Calculated properties

HSE06 with spin-orbit coupling run on Na8Pd4TeS7 (space group Pm) finished: CBM spin splitting (HSE06) = 24 meV, HSE06+SOC band gap = 1.62 eV, HSE06 share of the spin texture along one axis near the VBM = 99 %, VBM spin splitting (HSE06) = 11 meV, HSE06 linear spin-splitting constant α_VBM = 0.28 eV Å, HSE06 lowest direct band gap minus fundamental band gap, both including spin–orbit coupling = 0.51 eV
HSE06 with spin-orbit coupling run on Na4Pd2TeSe2S (space group Cm) finished: CBM spin splitting (HSE06) = 55 meV, ΔE_valley (VBM, HSE06) = 0.000 meV, HSE06 lowest direct band gap minus fundamental band gap, both including spin–orbit coupling = 0.58 eV
HSE06 with spin-orbit coupling run on AgHgAl2SbTe3 (space group Pmm2) finished: CBM spin splitting (HSE06) = 0.000 meV, linear-in-k spin-splitting parameter of the conduction band edge from HSE06 = 0.36 eV Å, Rashba contribution to the spin texture at the conduction band edge (HSE06) = 1 %, proportion of conduction band edge spin polarization along one axis, HSE06 hybrid functional = 59 %, HSE06 overall share of conduction-band-edge spins along a single axis = 59 %, ΔE_valley (VBM, HSE06) = 0.000 meV